First-principles data

| Compound | Space group | Theory | Remark | Result |
|---|---|---|---|---|
| CsRbGeF4Br2 | I-4m2 | DFT-r2SCAN | doubtful | harmonic average of the effective mass of holes over crystal directions 3.157 m₀ |
| CsAsS$_2$ | Cm | DFT-PBEsol | doubtful | harmonic average of the effective mass of holes over crystal directions 1.272 m₀ |
| Pb$_3$Hg$_2$SSe$_4$ | R3m | DFT-PBEsol | - | harmonic average of the effective mass of holes over crystal directions 0.629 m₀ |
| RbAgPo | P4/nmm | DFT-r2SCAN | doubtful | harmonic average of the effective mass of holes over crystal directions 0.249 m₀ |
| LiInS2 | P-4m2 | TM | - | harmonic average of the effective mass of holes over crystal directions 0.599 m₀ |
| ZrSi2O6 | P-31m | DFT-PBEsol | - | harmonic average of the effective mass of holes over crystal directions 1.652 m₀; arithmetic mean of the Voigt and Reuss shear moduli 142.8 GPa; Young's modulus E in the Hill approximation 361.5 GPa; elastic stiffness coefficient c$_{11}$ 483.1 GPa; elastic stiffness coefficient c$_{12}$ 168.8 GPa |
| Lu$_2$NbPO$_8$ | P-42m | DFT-PBEsol | doubtful | harmonic average of the effective mass of holes over crystal directions 2.354 m₀ |
| LaGaSe$_2$ (lanthanum gallium selenide) | Pmc2$_1$ | LMBJ | - | harmonic average of the effective mass of holes over crystal directions 0.467 m₀ |
| YSc$_3$Ga$_2$N$_6$ (yttrium scandium gallium nitride) | P2/m | r2SCAN+SOC | - | harmonic average of the effective mass of holes over crystal directions 0.340 m₀ |
| BaSnPbO$_3$ (barium tin lead oxide) | Cc | DFT-PBEsol | - | harmonic average of the effective mass of holes over crystal directions 0.705 m₀; arithmetic mean of the Voigt and Reuss shear moduli 17.81 GPa; Young's modulus E in the Hill approximation 45.43 GPa; highest Γ-point phonon frequency of the simulation cell 559.1 1/cm; mixing energy relative to BaSn$_2$O$_3$ and BaPb$_2$O$_3$ in the C2/c structure -9.394 meV/atom; ν$_{VRH}$ 0.275 |
| AuIrO$_2$ (gold iridium oxide) | P6$_3$/mmc | LAK | - | harmonic average of the effective mass of holes over crystal directions 2.271 m₀ |
| In$_2$GeS | I-42d | r2SCAN+SOC | - | harmonic average of the effective mass of holes over crystal directions 0.674 m₀ |